Simulation summary

NH3 coadsorbed with EtCp on Ru(10-15) (EtCp preadsorbed at 1.8 nm⁻²), 1.69 nm² cell; rev-vdW-DF2; d(N_ads–Ru_surf), shortest 2.22 Å; largest N-H bond length inside the adsorbate 1.03 Å